DFT results

Formula  Space group  Theory  Result
MnHfO3  P63cm  r2SCAN+U  shear elastic modulus 62 GPa; modulus of elasticity 166 GPa
Mn2MoO6  Pnma  r2SCAN+U  density 4.99 g/cm³; energy relative to competing phases 11 meV atom⁻¹
Ag2SiO5  P-1  DFT (r2SCAN)  density 4.64 g/cm³; energy relative to competing phases 118 meV atom⁻¹; cohesive energy per atom 4.17 eV per atom; DOS(E_F) 0.11 per eV per atom
Sn₃Sc₂Sb₂S₁₂  C2/m, no. 12  HSE06+D3  magnetic moment per atom 0.00 Bohr magnetons per atom
K3SmSb2  Ibam  r2SCAN+rVV10  E_f -0.80 eV per atom
Si₂Sb₂Te  P2₁/c, no. 14  r2SCAN+rVV10  V/N 29.4 Å³/atom
BeCuO₂  Pna2₁, no. 33  r2SCAN+U  shear elastic modulus 81 GPa; modulus of elasticity 211 GPa
In₂PtSe₅  I4₁/amd, no. 141  r2SCAN+rVV10  density 6.70 g/cm³; energy relative to competing phases 24 meV atom⁻¹; cohesive energy per atom 3.68 eV per atom